Calculated properties

WC run on double perovskite LiBa2ReO6 (space group Fm-3m) finished: calculated band gap = 1.98 eV
HSE06@PBE run on monoclinic zinc metasilicate (space group #8) finished: calculated band gap = 2.72 eV